Computed values

[SevenNet-0 (machine-learned potential)] Al2AsGaP2 (Cm), biaxially strained by +3% in the (001) plane, cell otherwise fixed: strain energy = 20.65 meV/atom, avg. in-plane stress (+ = tension) = 4.780 GPa